BEEF-vdW on rescaled rev-vdW-DF2 geometries predicts that Mo/Si-terminated tetragonal MoSi₂(110) with one Si atom 2.3 Å below the surface replaced by As (remark: the same calculation in rev-vdW-DF2 missed its lab check on pure metals) has a ΔE_sub (As from AsH₃(g) − 3/2 H₂(g), Si to Si(s)) of 0.15 eV and an E_seg (vs. equivalent site 4.5 Å deep, negative when this site is preferred) of -0.03 eV.
r2SCAN+rVV10//rev-vdW-DF2 gives Ru(CH3C(O)CHC(CH2)O)(acac)(CO)2 adsorbed on Ru(0001) precovered with 15.7 Si per nm² (1.59 nm² cell, acac: acetylacetonate) (remark: the same calculation in rev-vdW-DF2 missed its lab check on clean surfaces; an adsorbed state may be short-lived; the search may have missed a lower arrangement of the layer) a ΔE_f [Ru(s), CH₄(g), H₂O(g), H₂(g) reference] of 12.61 eV and an adsorption energy penalty vs. the clean surface (positive = weaker binding) of 1.19 eV.
RPBE ΔSCF on r2SCAN+rVV10 geometries predicts that a C atom (in C2H5; bonded to 3 H and C, and to Ru of the surface) of reacted ZnEt2 (split into C2H5Zn (on Ru) and C2H5 (on Ru)) on clean RuAl(110) slab (coverage 1.00 per nm²) (remark: its lab check passed, but had no case like this; other products may be lower) has a C 1s BE (vs. E_F, one-point calibration to experiment) of 285.11 eV.
transition-state theory on ωB97M-V//r2SCAN+rVV10 predicts that bis(2,4-dimethylpentadienyl)ruthenium adsorbed on a full inhibitor layer of bis(dimethylamino)dimethylsilane (bound by SiMe2(NMe2)2 + H* → SiC4H12N* + C2H7N; 0.7 per nm²) on methylated a-SiO₂ (SiOCH model) with 2.8 Si-CH₃ and 1.4 OH per nm² (1.45 nm² cell) (remark: not checked against measurements; one patch of a glass that a learned potential made; the slab may have a lower form; with estimated vibrations) has an Arrhenius E_a for molecular desorption at 250 °C of 0.72 eV, a 150 °C rate constant for desorption as the intact molecule, as log10(k/s⁻¹) of 10.3, a 250 °C rate constant for desorption as the intact molecule, as log10(k/s⁻¹) of 12.0 and a 350 °C rate constant for desorption as the intact molecule, as log10(k/s⁻¹) of 13.1.
ωB97M(2)//PBE0-D3(BJ) predicts that the gas-phase reaction V(NEtMe)4 → V(NHMe)(NEtMe)3 + C2H4 (remark: not checked against measurements) has a one-step enthalpy of the transition state relative to the reactants at 298 K of 270.3 kJ/mol.
HSE gives a stack of amorphous HfO2 between Pt(111) electrodes (interface 2) (remark: one small model of the interface; run without spin; this method failed its lab check) a conduction band offset between the metal Fermi level and the oxide, E_CBM − E_F of 3.43 eV.
ωB97M-V without VV10//ωB97X-D3(BJ) predicts that gaseous SiH2(iBu) (name: dihydrido(isobutyl)silicon) (remark: not checked against measurements) has an isotropic static electronic polarizability of 12.5 Å3.
optB88-vdW//r2SCAN+rVV10 gives bis(ethylbenzene)molybdenum adsorbed on a full inhibitor layer of pyridine (bound by pyridine → C5H4N* + ½ H2; 4.6 per nm²) on Mo(110) (clean surface) (1.54 nm² cell) (remark: not checked against measurements; a structure isn't fully relaxed) an adsorption energy for molecular (undissociated) adsorption, negative if favourable of -0.98 eV.